formula, space group, theory, mean bond length between the Re site and its 6 nearest neighbours [Å]
SnReTe₄, "P2/m, no. 10", r2SCAN meta-GGA, 2.693